First-principles data

LiSnSb (space group P3m1, No. 156) by rev-vdW-DF2 → lowest optical phonon at the zone centre (negative if imaginary) 137.0 cm⁻¹
Cs4Ba3SrBi4 (space group I-42m) by PBE0+SOC → volume 55 Å³ per atom